Calculated properties

LaIrCu in C2/m, #12, neutral Ir vacancy (V<sub>Ir</sub>), relative to the pure elements, supercell of 36 atoms; optPBE-vdW (remark: doubtful: it includes the strain energy of another functional's geometry); formation enthalpy: 2.09 eV
TiIrCo<sub>6</sub> in P4/mmm, #123, neutral Co vacancy (V<sub>Co</sub>) (next to 8 Co and 4 Ti), relative to the pure elements, supercell of 32 atoms; SevenNet-l3i5 (machine-learned potential); formation enthalpy: 1.90 eV
MgZr2Mo in P4/mmm, neutral H interstitial, 32-atom cell, from the pure elements; GGA-PBEsol; formation enthalpy: -0.55 eV
Sc<sub>2</sub>ZrZn in P4/mmm, #123, neutral Sc-on-Zr antisite (Sc<sub>Zr</sub>), relative to the pure elements, supercell of 32 atoms; TM (remark: doubtful: it includes the strain energy of another functional's geometry); formation enthalpy: 0.09 eV
Ti3Rh4Au in R-3m, neutral Au vacancy, 32-atom cell, from the pure elements; r²SCAN; formation enthalpy: 1.52 eV
Ag<sub>2</sub>AlTe<sub>3</sub> in Cc, #9, neutral Al vacancy (V<sub>Al</sub>), relative to the pure elements, supercell of 36 atoms; HSE (remark: doubtful: it includes the strain energy of another functional's geometry); formation enthalpy: 2.98 eV
Ti<sub>5</sub>Te<sub>8</sub> in C2/m, #12, neutral Ti vacancy (V<sub>Ti</sub>) (7-fold site), supercell of 26 atoms, under tellurium-rich conditions; r2SCAN+SOC (remark: doubtful: it includes the strain energy of another functional's geometry); formation enthalpy: -0.12 eV
Bi5S8 in F-43m, neutral S vacancy (4-fold site), 26-atom cell, Bi-rich; r²SCAN; formation enthalpy: -1.06 eV